Simulation summary

the Ti_Al defect at the Σ9 (221)[1-10] symmetric tilt GB in CsCl-type NiAl (areal solute density 1.35 atoms/nm²) was studied in RPBE (remark: not checked against measurements; a lower structure may exist), where its segregation energy from the same sort of site in bulk NiAl (negative if bound) (most stable site) equals -0.45 eV.